Simulation summary

HSE06 on r²SCAN geometries run on amorphous 3:2:1 indium-gallium-zinc oxide, O atom (bonded to 1 In and 2 Ga at 1.82 to 2.25 Å), defect-free quenched configuration #5 (remark: such values missed their lab check; a learned potential made the glass) finished: C_Q(¹⁷O) = 5.63 MHz
HSE06 on r²SCAN geometries run on amorphous In-Zn mixed oxide with a molar In-to-Zn ratio of 1:2, O atom (bonded to 2 In and 1 Zn; 3.77 Å from the defect) at an O vacancy with two H 4.3 Å away (charge 0; as two H on metals; the missing O was bonded to 4 In; the metals nearest to the vacant site are In at 2.2 Å, In at 2.7 Å, In at 2.7 Å, In at 2.9 Å and Zn at 3.0 Å) (remark: such values missed their lab check; a learned potential made the glass; includes a lasting rearrangement of the glass) finished: C_Q(¹⁷O) = 4.25 MHz
r2SCAN run on amorphous Ga-Zn mixed oxide with a molar Ga-to-Zn ratio of 1:1, O atom (bonded to 3 Ga; 2.85 Å from the defect) at an O vacancy holding one H (charge +1; as H on metal; the missing O was bonded to 2 Ga and 1 Zn; nearest metals Ga at 1.8 Å, Zn at 2.1 Å, Ga at 2.8 Å, Zn at 2.9 Å and Ga at 3.2 Å) (remark: such values missed their lab check; a learned potential made the glass) finished: C_Q(¹⁷O) = 5.53 MHz, electric field gradient asymmetry parameter = 0.18
HSE06 on r²SCAN geometries run on amorphous In-Ga mixed oxide with a molar In-to-Ga ratio of 2:1, O atom (bonded to 1 In and 2 Ga; 3.15 Å from the defect) at an O vacancy holding one H (charge -1; as H on metal; the missing O was bonded to 2 In and 2 Ga; nearest metals In at 1.9 Å, Ga at 1.9 Å, Ga at 2.1 Å, In at 2.6 Å and Ga at 3.5 Å) (remark: such values missed their lab check; a learned potential made the glass; metals trap two of the electrons, and in HSE06 such forms are almost never as stable as charge +1) finished: C_Q(¹⁷O) = 3.79 MHz
r2SCAN run on amorphous 1:2:1 indium-gallium-zinc oxide, O atom (bonded to 2 Ga and 2 Zn; 2.74 Å from the defect) at an O vacancy holding one H (charge +1; as H on metal; the missing O was bonded to 2 Ga and 1 Zn; nearest metals Ga at 1.6 Å, Zn at 2.6 Å, Ga at 2.7 Å, Ga at 2.9 Å and Ga at 3.1 Å) (remark: such values missed their lab check; a learned potential made the glass) finished: C_Q(¹⁷O) = 1.60 MHz, electric field gradient asymmetry parameter = 0.81
LAK on r²SCAN geometries run on amorphous 2:1:3 indium-gallium-zinc oxide, O atom (bonded to 1 Ga and 2 Zn; 1.62 Å from the defect) at interstitial H (charge +1; as a hydroxyl; nearest metals Ga at 2.2 Å, Zn at 2.4 Å, Zn at 2.6 Å, Ga at 2.9 Å and In at 2.9 Å) (remark: such values missed their lab check; a learned potential made the glass; the sign means little, as η is near 1) finished: C_Q(¹⁷O) = -3.08 MHz
HSE06 on r²SCAN geometries run on amorphous In-Ga mixed oxide with a molar In-to-Ga ratio of 1:2, O atom (bonded to 1 In and 2 Ga; 2.84 Å from the defect) at interstitial H (charge +1; as a hydroxyl; nearest metals Ga at 2.4 Å, Ga at 2.5 Å, In at 3.0 Å, Ga at 3.2 Å and Ga at 3.3 Å) (remark: such values missed their lab check; a learned potential made the glass; includes a lasting rearrangement of the glass) finished: C_Q(¹⁷O) = 5.72 MHz
LAK on r²SCAN geometries run on amorphous In2O3, O atom (bonded to 3 In; 3.09 Å from the defect) at an O vacancy (charge 0; the missing O was bonded to 4 In; nearest metals In at 2.0 Å, In at 2.2 Å, In at 2.5 Å, In at 2.5 Å and In at 3.4 Å) (remark: such values missed their lab check; a learned potential made the glass; it may ionize in a larger cell) finished: C_Q(¹⁷O) = 5.21 MHz
r2SCAN run on amorphous 1:3:6 indium-gallium-zinc oxide, O atom (bonded to 1 In, 1 Ga and 2 Zn; 3.11 Å from the defect) at an O vacancy (charge 0; the missing O was bonded to 3 In and 1 Zn; nearest metals In at 2.0 Å, Zn at 2.4 Å, In at 2.5 Å, In at 2.5 Å and In at 3.0 Å) (remark: such values missed their lab check; a learned potential made the glass; it may ionize in a larger cell) finished: C_Q(¹⁷O) = -2.18 MHz, electric field gradient asymmetry parameter = 0.26
r2SCAN run on amorphous Ga-Zn mixed oxide with a molar Ga-to-Zn ratio of 5:1, O atom (bonded to 3 Ga; 3.17 Å from the defect) (the lower in coupling of 2 such) at an O vacancy (charge +2; the missing O was bonded to 3 Ga; nearest metals Ga at 1.9 Å, Ga at 2.8 Å, Ga at 2.9 Å, Ga at 3.1 Å and Ga at 3.6 Å) (remark: such values missed their lab check; a learned potential made the glass; includes a lasting rearrangement of the glass) finished: C_Q(¹⁷O) = 4.50 MHz, electric field gradient asymmetry parameter = 0.12
LAK on r²SCAN geometries run on amorphous In-Zn mixed oxide with a molar In-to-Zn ratio of 2:1, O atom (bonded to 2 In and 2 Zn; 2.70 Å from the defect) at an O vacancy holding two H (charge +2; as one H on metal and a hydroxyl; the missing O was bonded to 4 In; nearest metals In at 1.9 Å, In at 2.0 Å, In at 2.4 Å, In at 2.6 Å and In at 3.3 Å) (remark: such values missed their lab check; a learned potential made the glass; includes a lasting rearrangement of the glass) finished: C_Q(¹⁷O) = 3.75 MHz
r2SCAN run on amorphous 5:1:6 indium-gallium-zinc oxide, O atom (bonded to 1 In and 3 Zn; 2.54 Å from the defect) at interstitial H (charge -1; as a hydroxyl; nearest metals Zn at 2.3 Å, Zn at 2.4 Å, Zn at 2.5 Å, In at 2.5 Å and Zn at 2.8 Å) (remark: such values missed their lab check; a learned potential made the glass; it may ionize in a larger cell; metals trap two of the electrons, and in HSE06 such forms are almost never as stable as charge +1) finished: C_Q(¹⁷O) = -1.75 MHz, electric field gradient asymmetry parameter = 0.51
LAK on r²SCAN geometries run on amorphous Ga-Zn oxide (Ga:Zn = 2:1), O atom (bonded to 2 Ga and 1 Zn; 3.12 Å from the defect) at an O vacancy (charge 0; the missing O was bonded to 2 Ga and 1 Zn; nearest metals Ga at 1.2 Å, Ga at 1.5 Å, Zn at 2.7 Å, Ga at 3.5 Å and Zn at 3.6 Å) (remark: such values missed their lab check; a learned potential made the glass; includes a lasting rearrangement of the glass) finished: C_Q(¹⁷O) = 6.57 MHz
LAK on r²SCAN geometries run on amorphous 2:3:1 indium-gallium-zinc oxide, O atom (bonded to 2 In, 1 Ga and 1 Zn; to 1 In, 2 Ga and 1 Zn without the defect; 3.51 Å from the defect) at interstitial H (charge +1; as a hydroxyl; nearest metals Ga at 2.5 Å, In at 2.6 Å, Zn at 2.7 Å, In at 2.8 Å and Ga at 2.8 Å) (remark: such values missed their lab check; a learned potential made the glass) finished: C_Q(¹⁷O) = -2.98 MHz
LAK on r²SCAN geometries run on amorphous In-Zn mixed oxide with a molar In-to-Zn ratio of 5:1, O atom (bonded to 4 In; 2.78 Å from the defect) at an O vacancy holding two H (charge +2; as one H on metal and a hydroxyl; the missing O was bonded to 3 In; nearest metals In at 2.0 Å, In at 2.1 Å, In at 2.3 Å, Zn at 3.4 Å and In at 3.6 Å) (remark: such values missed their lab check; a learned potential made the glass) finished: C_Q(¹⁷O) = -2.54 MHz
HSE06 on r²SCAN geometries run on amorphous Ga-Zn mixed oxide with a molar Ga-to-Zn ratio of 1:5, O atom (bonded to 4 Zn at 1.95 to 2.02 Å) (the lower in coupling of 2 such), defect-free quenched configuration #3 (remark: such values missed their lab check; a learned potential made the glass) finished: C_Q(¹⁷O) = 2.13 MHz